Computed values

Within HSE06 hybrid DFT, Cs$_4$Cu$_3$AgPo$_4$ (I$\bar{4}$2m, no. 121) (remark: doubtful: it includes the strain energy of another functional's geometry) is found to have an energy of mixing from CsAgPo and CsCuPo in the P4/nmm structure of 5.074 meV/atom.

Within r²SCAN+D3(BJ)-ATM, Cs$_2$CuAgPo$_2$ (P$\bar{4}$m2, no. 115) (remark: doubtful: the cell and its end members may not have kept one structure) is found to have an energy of mixing from CsAgPo and CsCuPo in the P4/nmm structure of 21.02 meV/atom.